DFT results

PET-MAD-S 1.6 (machine-learned potential) run on L10 TiGa in P4/mmm, +2.4% biaxial strain in the (001) plane, other dimensions held finished: strain energy = 13.25 meV/atom, mean in-plane stress σ∥ (positive = tensile) = 5.431 GPa
PBE run on BiSbSeTe2, isolated sheet, -1% biaxial strain in its plane finished: strain energy = 1.486 meV/atom, mean normal membrane stress (tension positive) = -0.762 N/m
PET-OMat-S (machine-learned potential) run on Pt2GeSi in Pmc21, -4.5% uniaxial strain along [010], other dimensions held finished: strain energy = 25.34 meV/atom, uniaxial normal stress (compression negative) = -11.93 GPa
MACE-MPA-0 (machine-learned potential) run on Co4CrTi in F-43m, -0.75% biaxial strain in the (001) plane finished: strain energy = 1.109 meV/atom, mean in-plane stress σ∥ (positive = tensile) = -1.954 GPa
r2SCAN run on cubic Rb3Bi in Fm-3m, +1.5% uniaxial strain along [111], other dimensions held finished: strain energy = 0.819 meV/atom, uniaxial normal stress (compression negative) = 0.375 GPa
PBEsol run on Bi4AsO4I in C2/m, +0.75% uniaxial strain along [100] finished: strain energy = 0.314 meV/atom, uniaxial normal stress (compression negative) = 0.685 GPa
SevenNet-l3i5 (machine-learned potential) run on NbRuO4 in Cmmm, +2.25% shear strain between [001] and [010] finished: strain energy = 0.928 meV/atom, τ = 1.152 GPa
r2SCAN+D3(BJ) run on Mo3WS8 in Imm2, -1% biaxial strain in the (010) plane finished: strain energy = 3.567 meV/atom, mean in-plane stress σ∥ (positive = tensile) = -3.074 GPa
PET-MAD-S 1.6 (machine-learned potential) run on TiVN2 in Pmm2, +1% biaxial strain in the (010) plane finished: strain energy = 3.677 meV/atom, mean in-plane stress σ∥ (positive = tensile) = 6.623 GPa
rigid-ion Morse (force field) run on ordered Ge0.5Si0.5O2 in C2, +0.75% biaxial strain in the (001) plane finished: strain energy = 0.712 meV/atom, mean in-plane stress σ∥ (positive = tensile) = 0.840 GPa
MACE-MPA-0 (machine-learned potential) run on Ni2CoFe5B8 in Pm, +2% uniaxial strain along [100] finished: strain energy = 1.834 meV/atom, uniaxial normal stress (compression negative) = 3.729 GPa
PET-OMat-S (machine-learned potential) run on copper gallium sulfide in P3m1, -2% biaxial strain in the (0001) plane finished: strain energy = 7.001 meV/atom, mean in-plane stress σ∥ (positive = tensile) = -2.959 GPa